Calculated properties

* amorphous In-Zn oxide (In:Zn = 1:3), O atom (bonded to 1 In and 4 Zn at 1.96 to 2.44 Å), defect-free, quenched sample 2: HSE06 on r²SCAN geometries (remark: such values missed their lab check; a learned potential made the glass) quadrupole coupling C_Q of ¹⁷O -2.06 MHz